Simulation summary

PBEsol on rescaled r2SCAN geometries gives cleavage through a sheet of Pt on Ti sites in the (100) plane of TiN in Fm-3m (2.79 Pt per nm² or 1 per 4 primitive cells of the plane, neutral cell, cut between atomic planes 2.12 Å apart, with Ti and N outermost on both sides) (remark: not checked against measurements) a change in work of separation per Pt solute atom vs. the undoped crystal, without surface relaxation of -1.38 eV, an ideal cleavage strength (rigid separation, estimated at the opening where the r2SCAN stress peaks) of 26.1 GPa and a relative shift of the maximum traction from the pure-crystal value, estimated at the opening of maximum traction in r2SCAN of -22.3 %.